Computed values

[G0W0@ωB97X-D3(BJ)//ωB97X-D3(BJ)] gaseous AsO2Br, name: bromodioxoarsenic: ionization energy of occupied level 1, counted from the highest, degenerate levels grouped = 11.8 eV, ionization energy of occupied level 2, counted from the highest, degenerate levels grouped = 12.2 eV, ionization energy of occupied level 3, counted from the highest, degenerate levels grouped = 12.3 eV, ionization energy of occupied level 4, counted from the highest, degenerate levels grouped = 12.4 eV, ionization energy of occupied level 5, counted from the highest, degenerate levels grouped = 12.8 eV, ionization energy of occupied level 6, counted from the highest, degenerate levels grouped = 14.5 eV
[G0W0@ωB97X-D3(BJ)//ωB97X-D3(BJ)] gaseous SbF5, name: antimony pentafluoride: ionization energy of occupied level 1, counted from the highest, degenerate levels grouped = 15.8 eV
[G0W0@ωB97X-D3(BJ)//ωB97X-D3(BJ)] gaseous Ga(NCO), name: (isocyanato)gallium: ionization energy of occupied level 1, counted from the highest, degenerate levels grouped = 10.3 eV
[G0W0@ωB97X-D3(BJ)//ωB97X-D3(BJ)] gaseous ZnMe(dmp), name: (3-dimethylaminopropyl)(methyl)zinc: ionization energy of occupied level 1, counted from the highest, degenerate levels grouped = 8.4 eV
[G0W0@ωB97X-D3(BJ)//ωB97X-D3(BJ)] gaseous Si(OMe), name: methoxosilicon (remark: not checked against measurements): ionization energy of occupied level 1, counted from the highest, degenerate levels grouped = 6.9 eV, ionization energy of occupied level 2, counted from the highest, degenerate levels grouped = 10.8 eV, ionization energy of occupied level 3, counted from the highest, degenerate levels grouped = 11.6 eV, ionization energy of occupied level 4, counted from the highest, degenerate levels grouped = 11.9 eV, ionization energy of occupied level 5, counted from the highest, degenerate levels grouped = 12.7 eV, ionization energy of occupied level 6, counted from the highest, degenerate levels grouped = 13.2 eV
[G0W0@ωB97X-D3(BJ)//ωB97X-D3(BJ)] gaseous FeI2(CO)4, name: tetracarbonyldiiodoiron (remark: not checked against measurements): ionization energy of occupied level 1, counted from the highest, degenerate levels grouped = 8.8 eV, ionization energy of occupied level 2, counted from the highest, degenerate levels grouped = 9.3 eV, ionization energy of occupied level 3, counted from the highest, degenerate levels grouped = 10.2 eV, ionization energy of occupied level 4, counted from the highest, degenerate levels grouped = 10.6 eV, ionization energy of occupied level 5, counted from the highest, degenerate levels grouped = 10.8 eV, ionization energy of occupied level 6, counted from the highest, degenerate levels grouped = 15.7 eV
[G0W0@ωB97X-D3(BJ)//ωB97X-D3(BJ)] gaseous CaCl, name: calcium monochloride (remark: not checked against measurements): ionization energy of occupied level 1, counted from the highest, degenerate levels grouped = 6.3 eV, ionization energy of occupied level 2, counted from the highest, degenerate levels grouped = 10.7 eV, ionization energy of occupied level 3, counted from the highest, degenerate levels grouped = 11.4 eV, ionization energy of occupied level 4, counted from the highest, degenerate levels grouped = 23.0 eV
[G0W0@ωB97X-D3(BJ)//ωB97X-D3(BJ)] gaseous ZrCl3(OtBu), name: (tert-butoxo)trichlorozirconium (remark: not checked against measurements): ionization energy of occupied level 1, counted from the highest, degenerate levels grouped = 11.2 eV, ionization energy of occupied level 2, counted from the highest, degenerate levels grouped = 11.5 eV, ionization energy of occupied level 3, counted from the highest, degenerate levels grouped = 11.9 eV, ionization energy of occupied level 4, counted from the highest, degenerate levels grouped = 12.1 eV, ionization energy of occupied level 5, counted from the highest, degenerate levels grouped = 12.5 eV, ionization energy of occupied level 6, counted from the highest, degenerate levels grouped = 12.9 eV
[G0W0@ωB97X-D3(BJ)//ωB97X-D3(BJ)] gaseous TaCl5(CO), name: carbonylpentachlorotantalum (remark: not checked against measurements): ionization energy of occupied level 1, counted from the highest, degenerate levels grouped = 11.0 eV, ionization energy of occupied level 2, counted from the highest, degenerate levels grouped = 11.8 eV, ionization energy of occupied level 3, counted from the highest, degenerate levels grouped = 11.9 eV, ionization energy of occupied level 4, counted from the highest, degenerate levels grouped = 13.1 eV, ionization energy of occupied level 5, counted from the highest, degenerate levels grouped = 13.7 eV, ionization energy of occupied level 6, counted from the highest, degenerate levels grouped = 13.8 eV
[G0W0@ωB97X-D3(BJ)//ωB97X-D3(BJ)] gaseous HfCl, name: hafnium monochloride (remark: not checked against measurements): ionization energy of occupied level 1, counted from the highest, degenerate levels grouped = 6.9 eV, ionization energy of occupied level 2, counted from the highest, degenerate levels grouped = 7.1 eV, ionization energy of occupied level 3, counted from the highest, degenerate levels grouped = 7.7 eV, ionization energy of occupied level 4, counted from the highest, degenerate levels grouped = 12.2 eV, ionization energy of occupied level 5, counted from the highest, degenerate levels grouped = 13.2 eV, ionization energy of occupied level 6, counted from the highest, degenerate levels grouped = 24.5 eV
[G0W0@ωB97X-D3(BJ)//ωB97X-D3(BJ)] gaseous IF4, name: iodine tetrafluoride (remark: not checked against measurements): ionization energy of occupied level 1, counted from the highest, degenerate levels grouped = 11.6 eV, ionization energy of occupied level 2, counted from the highest, degenerate levels grouped = 13.1 eV, ionization energy of occupied level 3, counted from the highest, degenerate levels grouped = 13.4 eV, ionization energy of occupied level 4, counted from the highest, degenerate levels grouped = 15.0 eV, ionization energy of occupied level 5, counted from the highest, degenerate levels grouped = 15.3 eV, ionization energy of occupied level 6, counted from the highest, degenerate levels grouped = 15.7 eV
[G0W0@ωB97X-D3(BJ)//ωB97X-D3(BJ)] gaseous Sb(vinyl)2, name: divinylantimony (remark: not checked against measurements): ionization energy of occupied level 1, counted from the highest, degenerate levels grouped = 7.3 eV, ionization energy of occupied level 2, counted from the highest, degenerate levels grouped = 9.4 eV, ionization energy of occupied level 3, counted from the highest, degenerate levels grouped = 9.6 eV, ionization energy of occupied level 4, counted from the highest, degenerate levels grouped = 10.1 eV, ionization energy of occupied level 5, counted from the highest, degenerate levels grouped = 10.5 eV, ionization energy of occupied level 6, counted from the highest, degenerate levels grouped = 10.6 eV
[G0W0@ωB97X-D3(BJ)//ωB97X-D3(BJ)] gaseous PtMe3(OH), name: hydroxotrimethylplatinum (remark: not checked against measurements): ionization energy of occupied level 1, counted from the highest, degenerate levels grouped = 8.8 eV, ionization energy of occupied level 2, counted from the highest, degenerate levels grouped = 9.7 eV, ionization energy of occupied level 3, counted from the highest, degenerate levels grouped = 9.8 eV, ionization energy of occupied level 4, counted from the highest, degenerate levels grouped = 10.2 eV, ionization energy of occupied level 5, counted from the highest, degenerate levels grouped = 10.9 eV, ionization energy of occupied level 6, counted from the highest, degenerate levels grouped = 12.4 eV
[G0W0@ωB97X-D3(BJ)//ωB97X-D3(BJ)] gaseous VCl3(SMe), name: trichloro(methanethiolato)vanadium (remark: not checked against measurements): ionization energy of occupied level 1, counted from the highest, degenerate levels grouped = 9.5 eV, ionization energy of occupied level 2, counted from the highest, degenerate levels grouped = 10.0 eV, ionization energy of occupied level 3, counted from the highest, degenerate levels grouped = 10.2 eV, ionization energy of occupied level 4, counted from the highest, degenerate levels grouped = 11.3 eV, ionization energy of occupied level 5, counted from the highest, degenerate levels grouped = 11.5 eV, ionization energy of occupied level 6, counted from the highest, degenerate levels grouped = 12.0 eV
[G0W0@ωB97X-D3(BJ)//ωB97X-D3(BJ)] gaseous SiOBr2, name: dibromooxosilicon: ionization energy of occupied level 1, counted from the highest, degenerate levels grouped = 11.1 eV, ionization energy of occupied level 2, counted from the highest, degenerate levels grouped = 11.5 eV, ionization energy of occupied level 3, counted from the highest, degenerate levels grouped = 11.9 eV, ionization energy of occupied level 4, counted from the highest, degenerate levels grouped = 12.1 eV, ionization energy of occupied level 5, counted from the highest, degenerate levels grouped = 12.4 eV, ionization energy of occupied level 6, counted from the highest, degenerate levels grouped = 13.3 eV
[G0W0@ωB97X-D3(BJ)//ωB97X-D3(BJ)] gaseous RuH2Cl2, name: dichlorodihydridoruthenium (remark: not checked against measurements): ionization energy of occupied level 1, counted from the highest, degenerate levels grouped = 10.3 eV, ionization energy of occupied level 2, counted from the highest, degenerate levels grouped = 10.3 eV, ionization energy of occupied level 3, counted from the highest, degenerate levels grouped = 11.2 eV, ionization energy of occupied level 4, counted from the highest, degenerate levels grouped = 11.7 eV, ionization energy of occupied level 5, counted from the highest, degenerate levels grouped = 11.7 eV, ionization energy of occupied level 6, counted from the highest, degenerate levels grouped = 12.4 eV